When gaseous YCp2 (name: bis(cyclopentadienyl)yttrium) is calculated with binary-encounter-Bethe (BEB) theory on Hartree-Fock orbitals with an ωB97M-V threshold (remark: not checked against measurements; Hartree-Fock's electronic state may differ from DFT's), the total electron impact ionisation cross-section at 8 eV is 2.30 Å², the total electron impact ionisation cross-section at 10 eV is 3.79 Å², the total electron impact ionisation cross-section at 12 eV is 5.81 Å², the total electron impact ionisation cross-section at 15 eV is 8.32 Å², the total electron impact ionisation cross-section at 20 eV is 13.3 Å² and the total electron impact ionisation cross-section at 30 eV is 20.4 Å². When the chromium–silver neutral-atom pair in isolation (lowest electronic state found, relative to the separate atoms) is calculated with scalar-relativistic LDA (remark: not checked against measurements), the energy relative to the separated atoms at R = 1.2 Å is 50.95 eV, the energy relative to the separated atoms at R = 1.3 Å is 33.24 eV, the energy relative to the separated atoms at R = 1.4 Å is 20.87 eV, the energy relative to the separated atoms at R = 1.5 Å is 12.88 eV, the energy relative to the separated atoms at R = 1.6 Å is 7.666 eV and the energy relative to the separated atoms at R = 1.8 Å is 1.944 eV. We ran PBEsol ΔSCF on r²SCAN+rVV10 geometries on a C atom (in C4F5; bonded to 2 F and C; 2.6 Å above the adsorbate-free surface's top heavy atom) of reacted hexafluorobutadiene (split into C4F5 (on Si) and F (on Si)) on (2×1)-reconstructed Si(100) surface with each dimer atom capped by one H (coverage 0.85 per nm²) (remark: not checked against measurements; other products may be lower; less sure, as electrons probably drifted into a level that the hole pulls down) and found that its C 1s CLS vs. the C site with 2 F and one C as bonded neighbors in gas-phase C$_4$F$_6$ is -2.39 eV. When near-interface oxygen vacancy in a-Al$_2$O$_3$/a-InGaZn$_4$O$_7$ (0.2 Å into the amorphous Al2O3 from interface 1, total charge 0, reaction: the O vacancy + H2 → 2 H on its cations) is calculated with r²SCAN+rVV10 (remark: one path at one site in one model; not checked against measurements), the activation energy of the forward reaction is 0.62 eV, the reverse reaction barrier is 1.41 eV and the energy change of the reaction (products minus reactants) is -0.79 eV. We ran r²SCAN+rVV10 on a periodic (001) heterostructure of rutile-structured TiO$_2$ and SiO$_2$ (7 and 1 cation planes in turn, stress-free, space group C2/m, the ideal rutile cell's axes a ≤ b) (remark: this method missed its lab check; undoped rutile TiO2 comes out much too soft) and found that its polar soft-mode frequency ω$_{SM}$ along a is 87 cm⁻¹, its soft-mode frequency (E ∥ b) is 87 cm⁻¹, its soft-mode frequency along the c axis is 125 cm⁻¹, its fractional soft-mode contribution to ε$_{ion}$ along a is 0.11, its relative contribution of the soft mode to the lattice dielectric constant along b is 0.11 and its c-axis soft-mode contribution normalized to the c-axis ionic dielectric constant is 0.47. When a Zn atom (bonded to 4 O; 3.97 Å from the defect) at interstitial H (charge -1; as H on metal; nearest metals Zn at 1.7 Å, In at 1.9 Å, Zn at 2.9 Å, In at 2.9 Å and In at 3.4 Å) in amorphous InGaZnO4 of low density (5.53 g/cm³) is calculated with HSE06 on r²SCAN geometries (remark: such values missed their lab check; a learned potential made the glass; usually not the lowest form at this charge), the ⁶⁷Zn NMR quadrupolar coupling parameter C_Q is -22.8 MHz. We ran RPBE on rescaled rev-vdW-DF2 geometries on a single Cl dopant replacing a host atom 3.1 Å under the W(100) surface (remark: the same calculation in rev-vdW-DF2 missed its lab check on pure metals) and found that its incorporation energy of Cl in place of W (Cl supplied by gaseous HCl minus ½ H$_2$, displaced atom going to crystalline W) is 5.38 eV and its segregation energy relative to the equivalent site 4.6 Å below the surface (negative if this site is favored) is -0.48 eV. We ran TASK on the Si-for-C substitution in the near-interface region of SiO$_2$ on polar-oriented 4H-SiC (0.4 Å into the 4H-SiC from interface 2, the C face, (000-1), of 4H-SiC against SiO2, at a site bonded to 4 Si) (remark: one site in one model; one charge is only metastable; the same calculation in HSE06 missed its lab check) and found that its thermodynamic transition level ε(0/-1) relative to the 4H-SiC valence band maximum is 4.69 eV. We ran HSE06 hybrid DFT on Ce replacing Zr (Ce$_{Zr}$) in ordered Hf$_{0.5}$Zr$_{0.5}$O$_2$ (space group P2$_1$) (an ordered alloy) (remark: this charge state isn't settled) and found that its closest cerium–oxygen distance, charge state +2 is 2.09 Å, its off-centre displacement of the Ce atom at charge +2 is 0.16 Å, its closest cerium–oxygen distance, charge state 0 is 2.10 Å, its off-centre displacement of the Ce atom at charge 0 is 0.09 Å, its closest cerium–oxygen distance, charge state -1 is 2.21 Å and its off-centre displacement of the Ce atom at charge -1 is 0.11 Å. When a defect pair of interstitial H and a native C interstitial (H$_{i}$–C$_{i}$) in 4H-silicon carbide (in its lowest form at each charge) is calculated with HSE06 hybrid DFT (remark: not checked against measurements), the (1+/0) CTL above the VBM is 1.30 eV, the shift per unit pressure of the (+1/0) defect level measured from the valence band edge, E$_T$ − E$_V$ is 7 meV/GPa and the pressure coefficient of E$_C$ − ε(+1/0) is -4 meV/GPa. We ran ωB97X-D3(BJ) on the gas-phase reaction HfCpCl3 + SiH3NHSiH3 → Hf(N(SiH3)2)CpCl2 + HCl (second reactant: a molecular model of an imide bridge; surface modeled: silicon nitride) and found that its r(Hf–N) for the bond formed in the first product is 2.04 Å, its Hf–N Mayer bond order in the first product (new bond) is 0.99, its Hirshfeld charge of Hf in the first product is 0.60 e, its H-Cl bond length in the second product (bond formed by the reaction) is 1.28 Å and its MBO of the newly formed H–Cl bond in product 2 is 0.99. We ran GGA-PBEsol on one Ru ad-atom on Ru(0001), θ_C = 1/4 (remark: the same calculation in r2SCAN+rVV10 missed its lab check on metal adatoms; the adatom is metastable, as it's lower once it enters or rearranges the surface; the added element's arrangement is assumed) and found that its E$_{ads}$ (vs. isolated atom, negative = bound) is -6.725 eV.